Computed values

r2SCAN ΔSCF on r2SCAN+rVV10 geometries predicts that an F atom (in F4Mo; bonded to Mo; F-Mo 1.86 Å) of reacted MoF6 (split into F4Mo (on Hf and O) and 2 × F (on Hf)) on bare, unpassivated (001) surface of the monoclinic polymorph of HfO2 (surface coverage 0.95 nm⁻²) (remark: not checked against measurements; the surface is metastable, as it has a lower form; other products may be lower) has a chemical shift ΔEb of the fluorine 1s binding energy relative to fluorine bonded to molybdenum in MoF6 vapour of -2.44 eV, an initial-state contribution to the fluorine 1s chemical shift from fluorine bonded to molybdenum in MoF6 vapour of -0.97 eV and a final-state contribution to the F 1s core-level shift relative to F bonded to Mo in gas-phase MoF6 of -1.47 eV.
HSE06-D3(BJ)//r2SCAN+rVV10 predicts that the etch step (*Ge)(*GeH)2Ge• + XeF2(g) → (*Ge)(*GeH)2GeF + XeF(g) (the dangling bond taking F from XeF2) on (110) surface of germanium with every outermost atom terminated by a single hydrogen atom (1.36 nm² slab model) (remark: this method missed its lab check on barriers; no saddle was found; other bonds change too; semilocal DFT tends to lower or remove radicals' barriers; the barrier from the intact adsorbed state is unknown) has an effective barrier (largest energy rise from an earlier to a later state along the pathway, including desorption) of 2.30 eV.
GGA-PBEsol predicts that the polar Pca2₁ phase of ZrO2 with 6.25 cat.% La and compensating vacancies on 1.56% of O sites ((111) epitaxial film, biaxial strain of 0%, alloy modelled by one Zr30La2O63 SQS, spatially uniform switching by oxygen transit through the metal planes, via Pbcm) (remark: the same calculation in r2SCAN+rVV10 missed its lab check; real films switch at far lower fields) has an intrinsic coercive field from the maximum slope of the switching path, forward of 15.2 MV/cm and a homogeneous-switching coercive field from the path's steepest slope, backward of 14.4 MV/cm.
a mean-field microkinetic model on RPBE//rev-vdW-DF2 (worse than guessing on published processes) gives thermal ALD of CuAl2 on Al/Cu-terminated θ-CuAl2(101) from Cu(acac)2, then Al(C2H5)3 (doses: 10 Pa for 2 s then 100 Pa for 10 s, with 5 s purges, acac: acetylacetonate) (remark: this model missed its lab check; growth from the precursor alone may be false; the precursor already loosens a ligand as it lands; the model has no sink for the precursor's carbon, so any that stays limits growth; saturation is unsure, as dense layers rebuild the surface; no growth of CuAl2, with solid Al2O3 favoured; that may be false, as this functional puts deposition too far uphill) a net growth per cycle of aluminum at a deposition temperature of 100 °C of 0.00 atoms/nm² and a net growth per cycle of copper at a deposition temperature of 100 °C of 0.00 atoms/nm².
ωB97M-V/SMD//B3LYP-D4 predicts that HO2⁻ cleavage of the Si–N bond in Si(OH)F2–NHSiH3 (Si3N4 cluster model) in aqueous solution, without O–O bond scission (associative attack at 1 molar etchant, with 3 more water molecules included explicitly) (remark: this method missed its lab check; the change with temperature is unreliable; a deeper minimum may come first, from which it would be higher; ωB97M-V's Si-N barriers are far below those from measured etch rates) has a largest free energy barrier at 80 °C measured from the reactants or any preceding minimum of 45.3 kJ mol⁻¹ and a log10 of the pseudo-first-order Eyring rate constant per bond in s⁻¹ at 80 °C and 1 mol/L etchant of 6.2.
DD-PBE0 on HSE06 geometries predicts that substitutional Hg on the In site in bixbyite In2O3 (charge 0, spin 1/2, on the In site with 6 O at a mean 2.19 Å, about C2 symmetry, nucleus: In with 6 O at 2.12 to 2.23 Å, 2.23 Å from the atom with the most spin, mean of 2 alike) (remark: the isotropic part lacks core polarization) has an isotropic hyperfine coupling constant a_iso for ¹¹⁵In of -60.5 MHz and a ¹¹⁵In dipolar hyperfine coupling T (A∥ = A_iso + 2T) of -0.60 MHz.
transition-state theory with Eckart tunneling on PBE0-D3(BJ)//ωB97X-D3(BJ) gives the gas-phase ligand exchange Ir(CH2CHCH2)(CO)3 + SiH3N(CH3)2 → Ir(N(CH3)2)(CO)3 + SiH3CH2CHCH2 (remark: not checked against measurements; a far lower saddle may exist) a log10 of the high-pressure-limit rate constant (cm³ molecule⁻¹ s⁻¹) at 100 °C of -33.2, a log10 of the high-pressure-limit rate constant (cm³ molecule⁻¹ s⁻¹) at 200 °C of -29.8, a log10 of the high-pressure-limit rate constant (cm³ molecule⁻¹ s⁻¹) at 300 °C of -27.6 and a log10 of the high-pressure-limit rate constant (cm³ molecule⁻¹ s⁻¹) at 400 °C of -25.9.
G0W0 from r2SCAN + r2SCAN relaxation energies gives Gd on Al's site in Al7BN8 [Cm] (an ordered alloy, on the 4b site with 4 N neighbours at a mean 1.90 Å) (remark: the carriers may be the host's own; the host's gap may be too narrow; not converged with the cell's size; not checked against measurements; 4f levels left out) a (+2/0) defect level above the top of the valence band of 0.89 eV and an acceptor ionization energy (0/-1) of 4.77 eV.
optB88-vdW//rev-vdW-DF2 gives the reaction 1/2 [CoCl2]2(g) + 2/3 SiH3CH3(g) → Co(s) + 2/3 SiCl3CH3(g) + H2(g) (remark: this method missed its lab check, putting depositions too far uphill) a reaction energy without zero-point or thermal corrections of -2.34 eV, a Gibbs free energy change at 200 °C for gaseous reactants and products each at 1 bar of -2.39 eV, a Gibbs free energy change at 300 °C for gaseous reactants and products each at 1 bar of -2.39 eV and a Gibbs free energy change at 400 °C for gaseous reactants and products each at 1 bar of -2.40 eV.
PBEsol ΔSCF on HSE06 geometries gives a C atom (bonded to 4 Si at 1.82 to 2.00 Å; 2.0 Å from the defect's centre; 0.3 Å into the 4H-SiC from the interface) at a Si dangling bond (backed by three C) (charge -1; at the interface) in a stack of SiO2/4H-SiC(1-100) (remark: atoms' shifts narrowly missed their lab check; one small model of the interface) a ΔBE(C 1s) vs. the interior average of defect-free 4H-SiC of -0.77 eV, an initial-state component of the C 1s binding-energy shift, referenced to the average peak position inside pristine 4H-SiC of -0.89 eV and a core-hole relaxation contribution to the C 1s chemical shift vs. the defect-free 4H-SiC interior average of 0.12 eV.
harmonic transition-state theory on RPBE//rev-vdW-DF2 predicts that Al(C2H5)3* → Al(C2H5)2* + C2H5* on the (110) face of RhAl, Al/Rh-terminated, with 5.9 Cl nm⁻² preadsorbed (lateral cell area: 1.01 nm²) (remark: the saddle has no imaginary mode on a rigid slab; the layer rearranges into a higher form than its reference, and a lower one may exist; any barrier to entering the layer is left out; may be too fast, as any rise to the separated fragments isn't counted) has a common logarithm of the reaction probability per surface collision from the gas phase at 300 °C, layer blocking not included of -16.3.
ωB97M-V//ωB97X-D3(BJ) predicts that the gas-phase dissociative electron attachment e⁻ + VH(OEt)3 → VH(OEt)2⁻ + OEt (remark: not checked against measurements; a structure keeps a stray imaginary mode) has a thermochemical threshold at 0 K of 2.40 eV.
r²SCAN gives cleavage on the (100) plane of Rh2Si [Pnma] (Co2Si-type structure, axes b < a < c, cut between atomic planes 0.72 Å apart, with Rh outermost on both sides) a traction at a rigid opening displacement of 0.15 Å of 16.7 GPa, a traction at a rigid opening displacement of 0.3 Å of 25.3 GPa, a traction at a rigid opening displacement of 0.45 Å of 29.1 GPa, a traction at a rigid opening displacement of 0.6 Å of 29.9 GPa, a traction at a rigid opening displacement of 0.8 Å of 28.5 GPa and a traction at a rigid opening displacement of 1.05 Å of 25.0 GPa.
HISS gives S on N's site with added H near the interface of SiO2 on the polar faces of GaN (3.9 Å into the GaN from its (0001) gallium-face interface with SiO2 (interface 1)) (remark: one site in one model; not checked against measurements) a detachment energy of hydrogen as a free atom, with the charge state staying at +1 of -0.54 eV, a H binding energy Eb (free-atom reference, EF at the GaN VBM, positive = bound) of 3.24 eV, an Eb vs. free H atom (EF = Ev + Eg/2 in GaN, > 0 if bound) of 1.22 eV and an energy cost of removing the bound H as a free atom with EF at the conduction band edge of GaN of 0.82 eV.
HSE06 on r2SCAN geometries predicts that an In atom (bonded to 5 O; 3.51 Å from the defect) at an O vacancy with one H 2.7 Å away (charge -1; as H on metal; the missing O was bonded to 3 In; the metals nearest to the vacant site are Ga at 1.6 Å, In at 2.1 Å, In at 2.1 Å, In at 2.2 Å and In at 3.9 Å) in amorphous In-Ga-Zn oxide (In:Ga:Zn = 10:1:1) (remark: such values missed their lab check, which had only other elements; a learned potential made the glass; it may ionize in a larger cell; metals trap two of the electrons, and in HSE06 such forms are almost never as stable as charge +1) has a nuclear quadrupole interaction constant C_Q(¹¹⁵In) of 196 MHz.
r²SCAN predicts that the Ti_Si substitutional defect at the Σ11 (113) symmetric [1-10]-tilt grain boundary in fluorite NiSi2 (Si substitutional site, 3.1 Å off the boundary plane, 1 solute/0.72 nm²) (remark: not checked against measurements) has a segregation energy E_seg (zero: solute substituting in bulk NiSi2, negative: bound) of 0.56 eV.
RPBE//r2SCAN+rVV10 predicts that the reaction Al(C2H5)* + F* + Zn(C2H5)2(g) → Al(C2H5)2* + ZnF(C2H5)(g) at a top Al atom (originally bonded to 6 F) on α-AlF3(01-12), six-coordinated site (A = 1.92 nm² per surface cell) (remark: not checked against measurements; a state may be metastable) has a reaction energy for uptake of the ligand of 2.28 eV.
r²SCAN predicts that cation–anion codoped Pca2₁ ZrO2 (Y on 6.25% of cation sites, Cl on 3.12% of anion sites) (zero stress, one Zr30Y2O62Cl2 SQS supercell, coherent switching path through the t-phase) (remark: not checked against measurements) has a polarization reversal barrier of 65.0 meV per formula unit, a reaction energy of polarization switching, E_final − E_initial, without dopant rearrangement of 3.5 meV per formula unit and a spontaneous polarization Ps (half the switched charge along c) of 49.1 μC cm⁻².
HSE06 on r2SCAN geometries gives an O atom (neighbours Ga at 1.75 Å (which has 4 O), Ga at 1.76 Å (4 O); 1.56 Å from the defect) at an O vacancy (charge +2; the missing O was bonded to 2 Ga; nearest metals Ga at 2.7 Å, Ga at 2.7 Å, Ga at 2.9 Å, Ga at 2.9 Å and Ga at 3.4 Å) in amorphous indium-gallium oxide (1:5 In:Ga) (remark: such values missed their lab check; a learned potential made the glass; includes a lasting rearrangement of the glass) a ¹⁷O C_Q of 5.13 MHz and a ηQ of 0.62.
TASK gives nitrogen on the oxygen site with added hydrogen near the interface of a-HfO2 on a-InGa3Zn2O8 (distance from interface 1 into the amorphous InGa3Zn2O8: 2.3 Å) (remark: one site in one model; a metastable level in HSE06; the glass itself may hold the carrier; the same calculation in HSE06 missed its lab check) a +2/+1 trap level above the valence band edge of amorphous InGa3Zn2O8 of 0.94 eV and a +1/0 trap level above the valence band edge of amorphous InGa3Zn2O8 of 0.41 eV.
BEEF-vdW on rev-vdW-DF2 geometries gives an ordered monolayer of the phosphonic acid C7H9O3P (R-PO(OH)2 → RPO3H* + ½ H2, R = benzyl) on clean Al(111) single-crystal surface (Γ = 4.84 molecules nm⁻², 2/cell) (remark: not checked against measurements) a work function of the surface without the monolayer of 4.27 eV.
r²SCAN predicts that substitutional Sb on the Hf site in Hf1 O4 Si1 [I4_1/amd] (total magnetization (μB): 0 for q = +1, 1 for q = 0) (remark: one charge is never the lowest (negative U); from an extrapolated curve; such barriers missed their lab check, and real ones can be far lower) has a classical barrier to electron trapping by the defect in charge state +1, from configuration-coordinate curves of 0.91 eV.
HSE06 at r2SCAN's lattice gives a complex of substitutional C on the N site and a N vacancy in B1 N1 [F-43m] (q = 0, point group Cs) a mean separation of the defect's carbon atom from 3 neighbouring boron atoms of 1.541 Å.
r²SCAN gives H_i in a-In-Ga-Zn-O (In:Ga:Zn = 3:1:1) (q = -1, hydroxyl, d(O–Zn) = 2.01, 2.18 Å, d(O–In) = 2.12 Å, d(H···O) = 1.58 Å to the next O) (remark: a learned potential made the glass; this method's wavenumbers just missed their lab check) a harmonic vibrational frequency of the O-H stretch of 2798 1/cm, an O–H bond length of 1.013 Å and a Bader charge of H of 0.61 e.
r2SCAN+rVV10 gives a Pd adatom on Cu(100) (remark: this method missed its lab check on barriers) an Ea for hopping along the fast-diffusion direction of 0.742 eV and an energy barrier for the exchange mechanism with a surface atom of 0.951 eV.
r²SCAN predicts that interstitial Si near the interface of Si4O5N2 on Si(001) (4.4 Å into the amorphous Si4O5N2 from interface 1, bonded to 1 N + 1 O at charge +2, bonded to 1 H + 1 N + 1 O + 1 Si at charge 0) (remark: one site in one model; shallow levels aren't counted; the defect moves or rebonds away from this site) has a stable charge q for EV ≤ EF ≤ EC of Si of 0.00 e.
r²SCAN predicts that Ca1 O1 [Fm-3m] (tensile loading in the [100] direction, uniaxial stress state) (remark: on a k-mesh that may miss the band edges) has a computed Eg at 0% strain in tension of 4.20 eV, a computed Eg at 1% strain in tension of 4.18 eV, a computed Eg at 2.5% strain in tension of 4.15 eV, a computed Eg at 5% strain in tension of 4.12 eV and a computed Eg at 7.5% strain in tension of 4.11 eV.
r2SCAN-D4/SMD//B3LYP-D4 predicts that the hydrolysis of the Si–H bond of the silicon cluster model Si(SiH3)3-H in water (associative mechanism, in pure water, 4 extra water molecules treated explicitly) (remark: this method missed its lab check) has a reactant-complex free energy at 25 °C, referenced to the free reactants of 25.2 kJ mol⁻¹, a free energy of activation from the separated reactants to the first transition state at 25 °C (Si–O bond formation with 2 hydrogen transfers) of 107.6 kJ mol⁻¹, a ΔG of the adduct intermediate with respect to the separate reactants at 25 °C of 110.3 kJ mol⁻¹, a Gibbs free energy of TS2 (Si–H cleavage and 2 H transfers) relative to the separated reactants at 25 °C of 111.1 kJ mol⁻¹ and a product-complex free energy at 25 °C, referenced to the free reactants of -19.8 kJ mol⁻¹.
HSE gives a Si dangling bond (backed by two Ge and one O) near the interface of HfO2/SiO2 on Si0.75Ge0.25(001) strained to Si (0.4 Å into the Si0.75Ge0.25 from interface 4, the lower (001) face of Si0.75Ge0.25 against SiO2, total charge 0, reaction: Si• + HF → Si-F + H) (remark: one path at one site in one model; the molecule starts bonded to another atom; the released atom ends up bonded, not free; an end point may not be fully relaxed; the path dips below its start; not checked against measurements) a reaction energy of -1.15 eV.
DD-r2SCAN gives substitutional K on the Ga site in β-Ga2O3 [C2/m] (6-fold O-coordinated Ga site, mean distance 2.00 Å, total magnetic moment 0 μB for q = 0 and 1 μB for q = -1) (remark: one charge is never the lowest (negative U)) a mass-weighted structural difference ΔQ = (Σ mi ΔR_i²)^½ between charge states 0 and -1 of 5.34 amu^½ Å and a largest single-atom relaxation between charge states 0 and -1 of 0.63 Å.
rev-vdW-DF2 predicts that the band of the bend of CH bonded to two C and two Mo (mixed with the C-C stretch of CH bonded to two C and Mo; the highest in wavenumber of 7 such; one mode per cell) at the reacting site before the step C5H5* → C5H4* + H* (earlier: Cp is adsorbed alone) on uncovered (110) face of molybdenum (A_cell = 1.1 nm²) (remark: not checked against measurements) has an integrated IR absorption intensity per cell, polarised along the surface normal of 0.0 km/mol.
GGA-PBEsol predicts that the Ba5Hf4O13 member of the Ruddlesden-Popper homologous series (at zero stress, I4/mmm phase, undistorted RP axes a ≤ b, monodomain, 0 K, strain held fixed) (remark: its symmetry isn't settled) has an εa(0) of 42.8, a static relative permittivity along the b axis of 42.8 and a static dielectric tensor component εcc of 29.0.